HSE06 hybrid DFT gives Ta3V8Au in P3m1, trigonal a density of states within about 0.4 eV of the Fermi level of 0.682 states/eV per atom.
SG4 predicts that neutral Ti on the Ni site (Ti_Ni) in Ti2WNi in Fm-3m, cubic (32 atoms per supercell) has a density of states within about 0.4 eV of the Fermi level of 0.785 states/eV per atom.
r2SCAN meta-GGA predicts that MnCo3Ni6 in P2_1/m, monoclinic has a density of states within about 0.4 eV of the Fermi level of 0.822 states/eV per atom, a spin polarisation near the Fermi level of -61.90 % and a largest spin moment on one atom of 3.615 μB.
SG4 predicts that a substitutional Cu impurity at the Ag site (Cu_Ag) in ScPt2Ag in I4/mmm, tetragonal (1 out of 8) has a density of states within about 0.4 eV of the Fermi level of 0.363 states/eV per atom.
r2SCAN meta-GGA gives a substitutional Cd impurity at the Pd site (Cd_Pd) in CsCl-type PdAl (1 out of 16) a density of states within about 0.4 eV of the Fermi level of 0.304 states/eV per atom.
DFT (PBEsol) gives a Li substitutional (Li_Pd) in Pd (1 out of 27) a density of states within about 0.4 eV of the Fermi level of 1.572 states/eV per atom.
r²SCAN+SOC gives a neutral Sb vacancy (V_Sb) (next to 2 Au and 8 Ti) in Ti10AuSb5 in C2, monoclinic (32 atoms per supercell) a density of states within about 0.4 eV of the Fermi level of 0.980 states/eV per atom.
TM predicts that Au3Ag7Sn in P3m1 has a density of states within about 0.4 eV of the Fermi level of 0.293 states/eV per atom.
r2SCAN meta-GGA predicts that a substitutional Co impurity at the Al site (Co_Al) in MoAl12 in Im-3, cubic (8.33% Co doping) has a density of states within about 0.4 eV of the Fermi level of 0.433 states/eV per atom.
r²SCAN+rVV10 predicts that Mn substituting for Ru in Ru2PtGa3 in P4/mmm (1 in 8) has a density of states within about 0.4 eV of the Fermi level of 0.325 states/eV per atom, a spin polarisation near the Fermi level of -12.79 %, a net spin moment of the cell of 3.666 μB and a largest spin moment on one atom of 3.561 μB.
optB86b-vdW predicts that neutral Rh on the Pt site (Rh_Pt) in Rh3Pt in P6_3/mmc, hexagonal (24 atoms per supercell) has a density of states within about 0.4 eV of the Fermi level of 1.808 states/eV per atom.
DFT (PBEsol) gives a neutral Au vacancy (V_Au) in La3Rh7Au2 in C2/m, monoclinic (36 atoms per supercell) a density of states within about 0.4 eV of the Fermi level of 0.840 states/eV per atom.
HSE06+D3(BJ) gives a substitutional O impurity at the S site (O_S) (site 3 of 4) in Ta2WMoS8 in Imm2, orthorhombic (1 out of 16) a density of states within about 0.4 eV of the Fermi level of 0.173 states/eV per atom.
r2SCAN meta-GGA predicts that a substitutional Ge impurity at the Ga site (Ge_Ga) (5-fold site) in Ca2Zn4Ga3Al in C222, orthorhombic (1 out of 9) has a density of states within about 0.4 eV of the Fermi level of 0.291 states/eV per atom.
HISS gives Mg2RhCoSb2 in Ibam, orthorhombic a density of states within about 0.4 eV of the Fermi level of 0.218 states/eV per atom, a spin polarisation near the Fermi level of -5.08 % and a largest spin moment on one atom of 1.884 μB.
HSE06 hybrid DFT predicts that a neutral Ir vacancy (V_Ir) in IrB3 in P-6m2, hexagonal (72 atoms per supercell) has a density of states within about 0.4 eV of the Fermi level of 0.280 states/eV per atom.